DFT-r2SCAN gives a F substitutional on As in cubic boron arsenide a fluorine Bader net charge at a total defect charge of +1 of -0.88 e, a fluorine Bader net charge at a total defect charge of 0 of -0.90 e and a fluorine Bader net charge at a total defect charge of -1 of -0.91 e.
DFT-r2SCAN predicts that an O atom (bonded to 2 Ga and 1 Zn at 1.89 to 1.98 Å) in low-density amorphous InGaZnO4 (4.75 g/cm³) (quenched sample no. 2, free of defects) (remark: such values missed their lab check; a learned potential made the glass) has a nuclear quadrupole coupling constant C_Q of ¹⁷O of -4.43 MHz and a quadrupolar asymmetry parameter ηQ of 0.82.
transition-state theory on PBE0-D3(BJ) on r2SCAN+rVV10 geometries predicts that one HF molecule in densified amorphous SiO2 (remark: not checked against measurements; the glass is a bond-switching model; uncertain by an order of magnitude or more; a real film may be far more permeable; in some cells a lower path may be missing) has a base-10 logarithm of the dilute-gas permeability P in mol/(m s Pa) at 200 °C, median across 5 cells of -23.4, a base-10 logarithm of the dilute-gas permeability P in mol/(m s Pa) at 400 °C, median across 5 cells of -21.0 and a base-10 logarithm of the dilute-gas permeability P in mol/(m s Pa) at 900 °C, median across 5 cells of -18.5.
r2SCAN ΔSCF on r2SCAN+rVV10 geometries predicts that an Al atom (bonded to H and 2 C, and to 3 Si of the surface) of intact adsorbed AlHMe2 on bare Si(100) p(2×2) surface with tilted dimers (surface coverage 0.85 nm⁻²) (remark: not checked against measurements; at best metastable, as a reacted form is lower) has an initial-state part of the Al 2p3/2 shift (relative to Al bonded to H and 2 C in gaseous AlHMe2) of 2.92 eV.
r2SCAN ΔSCF predicts that a Ga atom (with a share of the trapped electrons; neighbours O at 1.88, 1.96 and 2.02 Å; nearest metal Ga at 2.51 Å; 1.89 Å from the defect) at an O vacancy (charge 0; the missing O was bonded to 3 Ga; nearest metals Ga at 1.2 Å, Ga at 1.9 Å, Ga at 2.5 Å, Ga at 3.3 Å and Ga at 3.4 Å) in am-Ga2O3 (remark: not checked against measurements; a learned potential made the glass; includes a lasting rearrangement of the glass) has a Ga 2p core-level binding energy shift relative to the Ga average in the defect-free film of 0.14 eV.
HSE06 on r2SCAN geometries predicts that an O atom (neighbours In at 2.14 Å (which has 7 O), In at 2.15 Å (5 O), In at 2.21 Å (6 O), In at 2.41 Å (6 O); 2.91 Å from the defect) at an O vacancy holding two H (charge 0; as two H on metals; the missing O was bonded to 4 In; nearest metals In at 2.1 Å, In at 2.2 Å, In at 2.6 Å, In at 2.6 Å and In at 3.5 Å) in indium gallium oxide (amorphous, 2 In per 1 Ga) (remark: such values missed their lab check; a learned potential made the glass) has a nuclear quadrupole coupling constant C_Q of ¹⁷O of 4.08 MHz and a quadrupolar asymmetry parameter ηQ of 0.36.
harmonic transition-state theory on rev-vdW-DF2 gives CH3CH2OH* + F* → CH3CH2O* + HF* on W(110) (remark: this method missed its lab check on barriers) a log10 of the reverse rate constant in s⁻¹ at 300 °C, per site at unit coverages of 10.2.
r2SCAN+rVV10 predicts that the etch step (*N)2(*NH)SiF + CH3F(g) → (*N)2SiF2 + *NH(CH3) (CH3F breaking the Si-N back bond (to *NH)) on β-Si3N4(0001) with F and NH coverages of 6.0 and 6.0 nm⁻² (lateral cell size: 1.50 nm²) (remark: this method missed its lab check on barriers; a lower path may exist) has an activation energy from the adsorbed state of 3.71 eV, a saddle-point energy relative to the separated-reactant asymptote of 3.30 eV, a reverse barrier height (from an intermediate state) of 2.23 eV and a largest energy rise from any state to a later one on the reaction profile (overall barrier) of 3.71 eV.
LC-ωPBE-D3(BJ)/SMD//B3LYP-D4 gives the reaction in which HOCl oxidizes the Si-Si bond of the silicon model cluster SiH(SiH3)2-SiH3 in water (one-step oxidation, [etchant] = 1 M, 3 extra explicit H2O) (remark: this method missed its lab check) a free energy of the pre-reaction complex with respect to the isolated reactants at 25 °C of 27.9 kJ/mol, a Gibbs energy of the transition state relative to the separated reactants (2 Si-O bonds form, Si-Si breaks and O-Cl breaks, 25 °C) of 123.7 kJ/mol and a G_rel of the product complex (25 °C, reference: infinitely separated reactants) of -374.6 kJ/mol.
ωB97M-V//r2SCAN+rVV10 gives PCl3 adsorbed on hydroxylated α-Al2O3(0001) with 15.3 × 10¹⁴ bridging OH per cm² (associative (non-dissociative) adsorption at 0.73 nm⁻²) (remark: not checked against measurements; at best metastable, as a reacted form is lower in r2SCAN+rVV10) an adsorbate binding energy Eb (more negative = stronger binding) of -0.59 eV.
DD-PBE0 on r2SCAN geometries predicts that Ag interstitial in a-SiO2 (defect charge +2, EF at mid-gap, mean over cells (lowest-energy site in each)) (remark: not checked against measurements; a learned potential made the glass; an electronic state is unsure; this method may prefer other sites) has an E_sol (ref. free Ag atom) of 3.36 eV.
detailed balance with unit sticking on rev-vdW-DF2 gives HiPr-amd adsorbed on Ni-terminated δ-Ni2Si(100) (axes b < a < c) (HiPr-amd: N,N'-diisopropylacetamidine) (remark: this method missed its lab check on binding energies) a lg(k_des/s⁻¹) at T = 200 °C of -0.6, a lg(k_des/s⁻¹) at T = 300 °C of 2.9 and a lg(k_des/s⁻¹) at T = 400 °C of 5.4.
ωB97M-V//ωB97X-D3(BJ) gives the gas-phase ion-pair formation e⁻ + Ga(CH2SiMe3)Cl2 → GaCl2⁻ + CH2SiMe3⁺ (rearranged) + e⁻ (remark: not checked against measurements) a thermodynamic threshold energy at 0 K of 6.53 eV.
r2SCAN ΔSCF gives a Ta atom (bonded to 6 O at 1.86 to 2.22 Å; 3.5 Å into the amorphous Ta2O5 from the electrode's outer plane) in a stack of TiN(001)/a-Ta2O5/TiN(001) stack with 5.2 extra O atoms per nm² (remark: atoms' shifts narrowly missed their lab check; one small model of the interface; the oxide's binding energies are probably too high) a Ta 4f binding energy relative to gas-phase TaF5 (solid referenced to the Fermi level, gas to the vacuum level) of -10.38 eV.
r2SCAN-D4//ωB97X-D3(BJ) predicts that gaseous Ru(OAc) (name: (acetato)ruthenium) (remark: not checked against measurements; not a one-electron transition, so may not be a spectrum's first strong band) has a VEA of 1.05 eV and a vertical photodetachment energy of the anion of 1.44 eV.
ωB97M(2)//PBE0-D3(BJ) gives the gas-phase reaction AlH3(NMe3) → AlH2(NMe3) + H (remark: not checked against measurements) a bond dissociation enthalpy at 298 K of 373.2 kJ/mol.
DFT-HSE06 predicts that an O interstitial in monoclinic hafnia (charge +1, spin 1/2, about C1 symmetry, nucleus: Hf with 8 O at 2.08 to 2.28 Å, 2.17 Å from the atom with the most spin) (remark: the isotropic part lacks core polarization) has an isotropic hyperfine coupling constant of ¹⁷⁷Hf of -16.7 MHz and a ¹⁷⁷Hf anisotropic hyperfine parameter b (A∥ = a + 2b) of -0.45 MHz.
RPBE//rev-vdW-DF2 gives loss of one O atom from adsorbed MoO2 to the surface, forming MoO* and O*, on Si-terminated Mo3Si(110) a reaction barrier measured from the adsorbed reactant of 1.32 eV.
optB88-vdW//rev-vdW-DF2 predicts that the reaction Al(C2H5)2(MeCp)* → Al(C2H5)(MeCp)* + C2H5* on Al/Sc-terminated Al3Sc(111) (remark: the same calculation in rev-vdW-DF2 missed its lab check) has a reaction barrier measured from the adsorbed reactant of 0.53 eV and a saddle-point energy with respect to the gaseous reactant of -1.23 eV.
r2SCAN+rVV10 predicts that La-doped polar orthorhombic (Pca2_1) ZrO2 with La on 6.25% of cation sites, compensating vacancies on 1.56% and uncompensated vacancies on 3.12% of the O sites (zero stress, one Zr30La2O61 special quasirandom structure (SQS)) (remark: not checked against measurements; the gap is narrow, which makes responses unsure) has an average low-frequency dielectric constant at constant strain of 26.8, a tr(ε∞)/3 of 5.87, an ε11^S (static, a = long axis) of 22.4, an εb at fixed strain (static) of 27.5 and a static dielectric constant along the polar c axis at fixed strain of 30.5.
B2GP-PLYP-D3(BJ)//ωB97X-D3(BJ) predicts that gaseous RuCl(CO)3 (name: tricarbonylchlororuthenium) (remark: not checked against measurements) has a vertical ionization potential of 9.35 eV, an IE_ad of 8.04 eV, a VEA of 2.90 eV, an adiabatic electron affinity (AEA) of 3.24 eV and a vertical photodetachment energy of the anion of 3.99 eV.
ωB97M-V//ωB97X-D3(BJ) gives gaseous Hf(MeCp)⁻ (triplet, anion of: (methylcyclopentadienyl)hafnium) (remark: a ground state's spin is unsure; more diffuse functions might bind the anion more) an Eel(S = 0) − Eel(S = 1) of 0.11 eV.
r2SCAN+rVV10//rev-vdW-DF2 predicts that the elementary step RuO(C6H6)* + * → Ru(C6H6)* + O* on Ru(10-11) (remark: this method puts whole depositions too far uphill) has an energy change of the surface reaction, each species adsorbed on its own of -0.27 eV.
r2SCAN ΔSCF gives an O atom (neighbours Ga at 1.82 Å (which has 4 O), In at 2.03 Å (6 O), In at 2.16 Å (6 O)) in amorphous In-Ga oxide (In:Ga = 1:1) (defect-free, quenched sample 4) (remark: not checked against measurements; a learned potential made the glass) an O 1s core-level binding energy shift relative to the O average in the defect-free film of -0.07 eV.
DD-PBE0 predicts that a single O2 molecule in an interstitial position in amorphous 5:1 In-Zn oxide (Fermi energy at the conduction band edge, relative to gaseous O2) (remark: a learned potential made the glass; not checked against measurements, and a related check on crystals missed; without dispersion) has a site-to-site standard deviation of the formation energy E_f in the 0 charge state (sites beside voids) of 0.27 eV, a site-to-site standard deviation of the formation energy E_f in the -1 charge state (sites beside voids) of 0.37 eV and a site-to-site standard deviation of the formation energy E_f in the -2 charge state (sites beside voids) of 0.39 eV.
RPBE//rev-vdW-DF2 predicts that the elementary step CH3Br* + * → CH3* + Br* on Mo(321) has a reaction barrier measured from the adsorbed reactant of 0.22 eV and a saddle-point energy with respect to the gaseous reactant of -0.19 eV.
B2GP-PLYP-D3(BJ)//ωB97X-D3(BJ) gives the unimolecular gas-phase decomposition of H2NCH2CH2NH2 to NH2CH2CH2 + NH2 (parent molecule: ethylenediamine) (remark: not checked against measurements) a bond dissociation energy D_0 of 3.55 eV.
PBE0-D3(BJ)//ωB97X-D3(BJ) predicts that gaseous MoCl(PMe3)2⁺ (quintet, cation of: chlorobis(trimethylphosphine)molybdenum) has a spin-state splitting E_triplet − E_quintet (no ZPE) of 0.45 eV.
DFT-PBEsol gives monoclinic (P21/c) HfO2 with Si on 6.25% of the cation sites (stress-free, one quasi-random Hf30Si2O64 cell) (remark: not checked against measurements) a pseudocubic short-axis length of 5.100 angstrom, an intermediate edge length of the pseudocubic cell of 5.106 angstrom and a length of the longest pseudocubic cell edge of 5.314 angstrom.
transition-state theory on CCSD(T)//PBE0-D3(BJ) gives the gas-phase reaction AlF3 + H2O → AlF2(OH) + HF (remark: not checked against measurements; the saddle lies below the separated products; the barrier from the reactants' complex may be much higher) a log10 of the pseudo-first-order rate coefficient (s⁻¹) at 200 °C under 100 Pa of the co-reactant of 1.7, a log10 of the pseudo-first-order rate coefficient (s⁻¹) at 300 °C under 100 Pa of the co-reactant of 2.0 and a log10 of the pseudo-first-order rate coefficient (s⁻¹) at 400 °C under 100 Pa of the co-reactant of 2.3.
DFT-PBEsol predicts that supported W_6 cluster on bare β-phase Mo2N(001) (adsorption only, no surface reaction) (remark: the same calculation in r2SCAN+rVV10 missed its lab check; rests on an intact structure that is metastable against reacting with the surface) has an energy of the heaped or upright form less the flat-lying form of -0.12 eV.
r2SCAN + Boltzmann transport with a constant mean free path gives Hf3Cu4Ge2 (P-62m, No. 189) (r²SCAN geometry) (remark: not checked against measurements) an orbital magnetoresistance with the field perpendicular to the current (three-axis average, field × mean free path = 100 T nm) of 2.2 %, an orbital magnetoresistance with the field perpendicular to the current (three-axis average, field × mean free path = 1000 T nm) of 63 %, a longitudinal orbital MR (three-axis average, field × mean free path = 100 T nm) of 0.85 % and a longitudinal orbital MR (three-axis average, field × mean free path = 1000 T nm) of 13 %.